Simulation summary

Compound, Space group, System, experiment, Theory, Remark, Conduction-band effective mass [mₑ]
rhombohedral MgZnSi2O6, "R3, rhombohedral", -, -, PW91, -, 0.39
willemite-II silicon nitride, -, [001] axis strained uniaxially by +3%, "Si3N4 (amorphous): electron mass 0.5 m_e (film, approximate value)", GFN1-xTB (tight binding), -, 0.75
monoclinic MgZn5O6, "Cm, monoclinic", -1.5% biaxial strain parallel to (001), -, PBE, -, 0.19
HfZrSe4, -, "two-dimensional (2D) nanosheet, +2.4% in-plane uniaxial strain perpendicular to the shortest lattice vector, other dimensions fixed", -, GLLB-SC, doubtful, 0.37
CdZnAl4O8, F-43m, -, -, PBE, -, 0.33
alpha-gallium phosphate, "P3121, trigonal", +1.2% biaxial strain parallel to (0001), -, LDA, -, 0.49
orthorhombic Hf3TiO8, "Cmmm, orthorhombic", -, -, PBEsol, -, 1.31
monoclinic GeSi11, "Cm, monoclinic", constrained to the SnSi11 lattice, -, GFN1-xTB (tight binding), doubtful, 0.37
orthorhombic zirconium silicate, "Pmma, orthorhombic", -, -, PBE, -, 0.99
MgCd3Zn4O8, P3m1, -, -, revPBE+D3(BJ), -, 0.13
monoclinic Sn2GeSi3N8, "C2, monoclinic", +0.8% biaxial strain parallel to (001), -, PBE, -, 0.26
orthorhombic HfZrGe2O8, "C222, orthorhombic", -, -, PBE, -, 0.57
trigonal W2Mo2S3Se5, "P3m1, trigonal", -1.5% biaxial strain parallel to (0001), -, PBE+D3(BJ), -, 0.49
cubic titanium orthosilicate, "F-43m, cubic", shear strain of +1.2% between the [110] and [001] directions, -, PBE, doubtful, 3.82
B6N5P, R3, -, -, GLLB-SC, -, 0.43
orthorhombic ZrSi2O6, "C222, orthorhombic", -, -, LDA, -, 0.57